{"formula": "amorphous In-Ga-Zn oxide (In:Ga:Zn = 1:1:4)", "case": "O atom (bonded to 1 In, 1 Ga and 2 Zn; 3.04 Å from the defect) at interstitial H (charge +1; as a hydroxyl; nearest metals Zn at 2.3 Å, Ga at 2.4 Å, Zn at 2.5 Å, Ga at 2.6 Å and Zn at 3.1 Å)", "xc": "r2SCAN meta-GGA", "remark": "such values missed their lab check; a learned potential made the glass; includes a lasting rearrangement of the glass", "NQCC C_Q for ¹⁷O [MHz]": 1.92, "EFG asymmetry parameter η": 0.89}